Simulation summary

hybrid DFT (HSE06) predicts that BaVAs2O8 [C2/m, No. 12] (pressure: 15 GPa) has a computed band gap of 2.72 eV.
hybrid DFT (HSE06) gives CaLiGa3 [I-4m2, No. 119] a computed band gap of 0.00 eV.
hybrid DFT (HSE06) predicts that FeB-type TiSi [Pnma] (+3.6% shear strain between [001] and [100]) has a computed band gap of 0.00 eV. Measurements on unstrained TiSi (Pnma) find a band gap of 0 eV (metallic, no gap).
GW (G0W0@r2SCAN) predicts that C2F6Se [P2_1/m, No. 11] (pressure: 3 GPa) has a computed band gap of 6.23 eV.